When tetragonal CaH2 (No. 137) (under an applied pressure of 16 GPa) is calculated with DFT-PBE, the enthalpy relative to the P42/mnm structure is -241.9 meV/atom.